Simulation summary

With r²SCAN+rVV10, we obtain for the reaction MoCl4* + H2 → MoHCl3* + HCl on Cu2O(100) with 5.6 bridging OH per nm² (a model of copper's native oxide), carrying the product of O-H* + MoCl5 → O-MoCl4* + HCl (1.43 nm² cell) a H–Cl separation at the saddle point for the bond that forms of 1.49 angstrom, a Mo–H separation at the saddle point for the bond that forms of 1.79 angstrom, a H-H distance at the transition state, for a bond that the reaction breaks of 1.05 angstrom, a d_TS(Mo–Cl) of the bond cleaved in the reaction of 3.30 angstrom, a lower bound on the saddle-point imaginary frequency of 114 1/cm and a ZPE contribution to the energy of the transition state measured from the separated reactants of 0.07 eV.

Calculations on Cl atom transfer from adsorbed CH3Cl to the Al-terminated RuAl(100) surface, leaving CH3* with harmonic transition-state theory on rev-vdW-DF2 (remark: this method missed its lab check on barriers) yield a log10 k_fwd (s⁻¹) at 200 °C of 10.3, a log10 k_fwd (s⁻¹) at 300 °C of 10.8, a log10 k_fwd (s⁻¹) at 400 °C of 11.2, a 300 °C reverse rate constant per site at unit coverages, log10(k/s⁻¹) of -9.6 and a log10 of the reactive uptake coefficient per gas-surface collision at T = 300 °C of -0.9.

Calculations on a Ga atom (bonded to 3 C, and to O of the surface) of intact adsorbed GaMe3 on pristine surface of amorphous InGaZnO4 (surface coverage 0.86 nm⁻²) with r²SCAN ΔSCF on r²SCAN+rVV10 geometries (remark: its lab check passed, but had no case like this; one small patch, and a learned potential made the glass; at best metastable, as a reacted form is lower) yield a XPS chemical shift of Ga 2p3/2 from the substrate component of -0.82 eV, an initial-state Ga 2p3/2 chemical shift referenced to the substrate signal of -0.61 eV and a final-state contribution to the Ga 2p3/2 core-level shift relative to the substrate peak of -0.21 eV.

With DD-PBE0 on HSE06 geometries, we obtain for Ag on Si's site in diamond cubic Si [Fd-3m] (charge 0, spin 1/2, about Cs symmetry, nucleus: Si with 3 Si at 2.32 to 2.35 Å and 1 Ag at 2.48 Å, 3.97 Å from the atom with the most spin) (remark: not the lowest state that a search found; not HSE06's ground state; may be spin-contaminated; sensitive to the k-mesh) an atomic spin population (Voronoi partitioning) of -0.237 electrons.

With rev-vdW-DF2//r²SCAN+rVV10, we obtain for the reaction OH* + BuNH2 → C4H10N* + H2O (BuNH2 = butylamine) on methylated amorphous SiO2 as a model for SiOCH, with 2.8 Si–CH3 nm⁻² and 1.4 OH nm⁻² (lateral cell area: 1.45 nm²) (remark: r2SCAN+rVV10 missed its lab check on barriers; one patch of a glass that a learned potential made; the slab may have a lower form) a barrier height measured from the adsorbed state of 1.52 eV and a TS energy relative to separated reactants of 0.49 eV.

Calculations on an O atom (bonded to 2 In, 1 Ga and 1 Zn at 1.91 to 2.30 Å) in amorphous multicomponent oxide with In, Ga and Zn cations in a mole ratio of 2:2:1 (melt-quench model no. 2, without defects) with DFT (r2SCAN) (remark: such values missed their lab check; a learned potential made the glass) yield an oxygen-17 quadrupolar coupling C_Q of -4.36 MHz and an electric field gradient asymmetry parameter of 0.51.

Calculations on MoO2(CH3)Br adsorbed on Mo(110) with RPBE//rev-vdW-DF2 (remark: the same calculation in rev-vdW-DF2 missed its lab check) yield an energy of formation from Mo(s), HBr(g), CH4(g), H2O(g) and H2(g) of -1.98 eV.

Calculations on the reaction Hf(acac)* + F* + Hacac(g) → Hf(acac)2* + HF(g) at a top Hf atom (originally bonded to 5 F and 1 O) on amorphous HfO2 with 6.7 F per nm² (1.19 nm² cell) with RPBE//r²SCAN+rVV10 (remark: not checked against measurements; a state may be metastable; crowded by its periodic images; one patch of a glass that a learned potential made; the surface is metastable, as it has a lower form) yield a ΔE of ligand uptake of 1.06 eV.